Task: estimate the r2SCAN result for BiInO3 (bismuth indate) (Pna2_1).
Answer: magnetic moment per atom 0.00 μB/atom

Q: What does r2SCAN give for RhCoS3 (01-12) (R-3) (non-spin-polarized)?
A: The VBM depth below vacuum is 5.42 eV.

Q: What does r2SCAN give for a (001)-oriented surface of B4C (boron carbide) (Cm) (remark: may be polar)?
A: The E_surf is 2.90 J/m2.

Task: estimate the r2SCAN+rVV10 result for KRbS2 (P-62m).
Answer: density 2.46 g/cm³, energy above the convex hull of competing phases -3 meV atom⁻¹ and cohesive energy (E_coh) 3.09 eV per atom